compound	symmetry	system	theory	remark	result
MnWO4	P-1	-	PBEsol+DMFT	not the ground state	max. long-lived d moment (PM state) 4.791 μ_B; maximum equal-time d-shell moment 4.813 μ_B
Ga5AlP4As2	P3m1	-	GGA-PBEsol	-	formation energy from the elements -0.24 eV per atom
Ba2Cu3	R-3m	-	HSE	-	lowest zone-centre optic mode frequency (negative when imaginary) 57.86 cm^-1
FeRh2In	P4/mmm	at 12 GPa	GGA-PBEsol	-	electronic density of states near the Fermi level (within about 0.2 eV) 0.839 states/eV per atom; Fermi velocity averaged over the Fermi surface 2.305 10⁵ m/s; spin polarization ratio near the Fermi energy -73.63 %; largest single-site spin moment (m_max) 3.171 μ_B
Sr2MgBN3	P4/mmm	-	DFT-LDA	-	directionally averaged hole effective mass (harmonic mean) 0.903 m₀
LaYO4	P1	+4.5% biaxial strain in the (010) plane	GGA-PBEsol	-	lowest zone-centre optic mode frequency (negative when imaginary) 105.5 cm^-1; direction-averaged optical dielectric constant 4.276; zero-frequency electronic refractive index (directional average) 2.068
ordered Sc0.5Al0.5N	P3m1	-0.75% axial strain in the [11-20] direction	r²SCAN	-	lowest zone-centre optic mode frequency (negative when imaginary) 207.4 cm^-1; mean phonon thermal conductivity κph at a temperature of 300 K 71.97 W m-1 K-1; phonon thermal conductivity perpendicular to the c-axis at 300 K 79.34 W m-1 K-1; κL along the c axis at 300 K 57.25 W m-1 K-1; average κL at 300 K (isotopically pure) 72.01 W m-1 K-1
Y4Te3SeS3	C2	-	vdW-DF-cx	-	calculated direct gap Eg,dir 1.252 eV